At the transition-state theory with Eckart tunneling on r2SCAN-D4//ωB97X-D3(BJ) level, the homogeneous gas-phase protolytic reaction between GaF2I and HI producing GaFI2 and HF (remark: the same calculation in ωB97M-V missed its lab check on rates; overstated, as the saddle lies below the reactants) shows a common logarithm of the high-pressure limiting rate coefficient in cm³ molecule⁻¹ s⁻¹ at 100 °C of -9.8, a common logarithm of the high-pressure limiting rate coefficient in cm³ molecule⁻¹ s⁻¹ at 200 °C of -10.2, a common logarithm of the high-pressure limiting rate coefficient in cm³ molecule⁻¹ s⁻¹ at 300 °C of -10.6 and a common logarithm of the high-pressure limiting rate coefficient in cm³ molecule⁻¹ s⁻¹ at 400 °C of -10.9.

At the transition-state theory with Eckart tunneling on ωB97M-V//ωB97X-D3(BJ) level, PtCl2(CO) + Cl2 → PtCl4(CO) (gas phase, oxidative addition) (remark: this method missed its lab check on rates; spin-contaminated; may be far slower at low pressure) shows a common logarithm of the high-pressure limiting rate coefficient in cm³ molecule⁻¹ s⁻¹ at 100 °C of -19.5, a common logarithm of the high-pressure limiting rate coefficient in cm³ molecule⁻¹ s⁻¹ at 200 °C of -18.3, a common logarithm of the high-pressure limiting rate coefficient in cm³ molecule⁻¹ s⁻¹ at 300 °C of -17.5 and a common logarithm of the high-pressure limiting rate coefficient in cm³ molecule⁻¹ s⁻¹ at 400 °C of -16.9.

At the transition-state theory with Eckart tunneling on PBE0-D3(BJ)//ωB97X-D3(BJ) level, the gas-phase ligand-exchange reaction Pt(CH2CHCH2)2 + GeH4 → PtH(CH2CHCH2) + GeH3CH2CHCH2 (remark: not checked against measurements) shows a common logarithm of the high-pressure limiting rate coefficient in cm³ molecule⁻¹ s⁻¹ at 100 °C of -24.0, a common logarithm of the high-pressure limiting rate coefficient in cm³ molecule⁻¹ s⁻¹ at 200 °C of -21.7, a common logarithm of the high-pressure limiting rate coefficient in cm³ molecule⁻¹ s⁻¹ at 300 °C of -20.3 and a common logarithm of the high-pressure limiting rate coefficient in cm³ molecule⁻¹ s⁻¹ at 400 °C of -19.2.

According to transition-state theory with Eckart tunneling on PBE0-D3(BJ)//ωB97X-D3(BJ), the gas-phase ligand-exchange reaction WO(CH3)2F2 + Al(CH3)3 → WO(CH3)3F + Al(CH3)2F (remark: not checked against measurements; in ωB97M-V at 300 °C it's limited by collisions, so only an upper bound; overstated, as the saddle lies below the reactants) has a common logarithm of the high-pressure limiting rate coefficient in cm³ molecule⁻¹ s⁻¹ at 100 °C of -9.5, a common logarithm of the high-pressure limiting rate coefficient in cm³ molecule⁻¹ s⁻¹ at 200 °C of -9.7, a common logarithm of the high-pressure limiting rate coefficient in cm³ molecule⁻¹ s⁻¹ at 300 °C of -10.4 and a common logarithm of the high-pressure limiting rate coefficient in cm³ molecule⁻¹ s⁻¹ at 400 °C of -11.1.

According to transition-state theory with Eckart tunneling on CCSD(T)//ωB97X-D3(BJ) (ωB97X-V for some structures), the homogeneous gas-phase protolytic reaction between WCl6 and H2O2 producing W(OOH)Cl5 and HCl (remark: the same calculation in ωB97M-V missed its lab check on rates; its basis overbinds saddles with such heavy atoms, so the barrier is probably too low) has a common logarithm of the high-pressure limiting rate coefficient in cm³ molecule⁻¹ s⁻¹ at 100 °C of -25.1, a common logarithm of the high-pressure limiting rate coefficient in cm³ molecule⁻¹ s⁻¹ at 200 °C of -22.6, a common logarithm of the high-pressure limiting rate coefficient in cm³ molecule⁻¹ s⁻¹ at 300 °C of -20.9 and a common logarithm of the high-pressure limiting rate coefficient in cm³ molecule⁻¹ s⁻¹ at 400 °C of -19.7.

At the transition-state theory with Eckart tunneling on ωB97M-V//ωB97X-D3(BJ) level, the homogeneous gas-phase protolytic reaction between Sn(OH)Cl3 and H2O producing Sn(OH)2Cl2 and HCl (remark: this method missed its lab check on rates) shows a common logarithm of the high-pressure limiting rate coefficient in cm³ molecule⁻¹ s⁻¹ at 100 °C of -21.3, a common logarithm of the high-pressure limiting rate coefficient in cm³ molecule⁻¹ s⁻¹ at 200 °C of -19.7, a common logarithm of the high-pressure limiting rate coefficient in cm³ molecule⁻¹ s⁻¹ at 300 °C of -18.7 and a common logarithm of the high-pressure limiting rate coefficient in cm³ molecule⁻¹ s⁻¹ at 400 °C of -17.9.

At the transition-state theory with Eckart tunneling on PBE0-D3(BJ)//ωB97X-D3(BJ) level, the gas-phase protolysis Ru(CH3)Cp(CO)2 + CH3OH → Ru(CH3O)Cp(CO)2 + CH4 (remark: the same calculation in ωB97M-V missed its lab check on rates) shows a common logarithm of the high-pressure limiting rate coefficient in cm³ molecule⁻¹ s⁻¹ at 100 °C of -34.6, a common logarithm of the high-pressure limiting rate coefficient in cm³ molecule⁻¹ s⁻¹ at 200 °C of -30.5, a common logarithm of the high-pressure limiting rate coefficient in cm³ molecule⁻¹ s⁻¹ at 300 °C of -27.8 and a common logarithm of the high-pressure limiting rate coefficient in cm³ molecule⁻¹ s⁻¹ at 400 °C of -25.8.

According to transition-state theory with Eckart tunneling on ωB97M-V//ωB97X-D3(BJ), the ligand-exchange channel of the gas-phase IrCl3 + SiH3N(CH3)2 reaction leading to Ir(N(CH3)2)Cl2 + SiH3Cl (remark: not checked against measurements; needs a change of spin, so may be far slower; overstated, as the saddle lies below the reactants; strong spin-orbit coupling is left out) has a log10 of the HPL rate coefficient (cm³ molecule⁻¹ s⁻¹) on the triplet PES at 100 °C of -9.5, a log10 of the HPL rate coefficient (cm³ molecule⁻¹ s⁻¹) on the triplet PES at 200 °C of -9.5, a log10 of the HPL rate coefficient (cm³ molecule⁻¹ s⁻¹) on the triplet PES at 300 °C of -9.8 and a log10 of the HPL rate coefficient (cm³ molecule⁻¹ s⁻¹) on the triplet PES at 400 °C of -10.5.

At the transition-state theory with Eckart tunneling on PW6B95-D3(BJ)//ωB97X-D3(BJ) level, the gas-phase protolysis SiCl2(NH2)2 + NH3 → SiCl(NH2)3 + HCl (remark: the same calculation in ωB97M-V missed its lab check on rates) shows a common logarithm of the high-pressure limiting rate coefficient in cm³ molecule⁻¹ s⁻¹ at 100 °C of -15.8, a common logarithm of the high-pressure limiting rate coefficient in cm³ molecule⁻¹ s⁻¹ at 200 °C of -15.4, a common logarithm of the high-pressure limiting rate coefficient in cm³ molecule⁻¹ s⁻¹ at 300 °C of -15.1 and a common logarithm of the high-pressure limiting rate coefficient in cm³ molecule⁻¹ s⁻¹ at 400 °C of -14.9.

At the transition-state theory with Eckart tunneling on PBE0-D3(BJ)//ωB97X-D3(BJ) level, the gas-phase protolysis Rh(C2H4)2Cp + CH3C(O)OH → Rh(CH3C(O)O)(C2H4)2 + CpH (remark: the same calculation in ωB97M-V missed its lab check on rates; part of the path wasn't followed, so the barrier may be higher) shows a common logarithm of the high-pressure limiting rate coefficient in cm³ molecule⁻¹ s⁻¹ at 100 °C of -29.7, a common logarithm of the high-pressure limiting rate coefficient in cm³ molecule⁻¹ s⁻¹ at 200 °C of -26.8, a common logarithm of the high-pressure limiting rate coefficient in cm³ molecule⁻¹ s⁻¹ at 300 °C of -24.8 and a common logarithm of the high-pressure limiting rate coefficient in cm³ molecule⁻¹ s⁻¹ at 400 °C of -23.4.

According to transition-state theory with Eckart tunneling on PW6B95-D3(BJ)//ωB97X-D3(BJ) (ωB97X-V for some structures), the gas-phase ligand-exchange reaction RuOF4 + Zn(C2H5)2 → RuO(C2H5)F3 + Zn(C2H5)F (remark: not checked against measurements; a lower saddle may exist; overstated, as the saddle lies below the reactants) has a common logarithm of the high-pressure limiting rate coefficient in cm³ molecule⁻¹ s⁻¹ at 100 °C of -12.0, a common logarithm of the high-pressure limiting rate coefficient in cm³ molecule⁻¹ s⁻¹ at 200 °C of -12.7, a common logarithm of the high-pressure limiting rate coefficient in cm³ molecule⁻¹ s⁻¹ at 300 °C of -13.0 and a common logarithm of the high-pressure limiting rate coefficient in cm³ molecule⁻¹ s⁻¹ at 400 °C of -13.3.

At the transition-state theory with Eckart tunneling on ωB97M-V//ωB97X-D3(BJ) level, the gas-phase protolysis Rh(CH2CHCHCH2)Cp + CH3OH → Rh(CH2CHCHCH2)(CH3O) + CpH (remark: this method missed its lab check on rates) shows a common logarithm of the high-pressure limiting rate coefficient in cm³ molecule⁻¹ s⁻¹ at 100 °C of -34.2, a common logarithm of the high-pressure limiting rate coefficient in cm³ molecule⁻¹ s⁻¹ at 200 °C of -29.7, a common logarithm of the high-pressure limiting rate coefficient in cm³ molecule⁻¹ s⁻¹ at 300 °C of -27.0 and a common logarithm of the high-pressure limiting rate coefficient in cm³ molecule⁻¹ s⁻¹ at 400 °C of -25.1.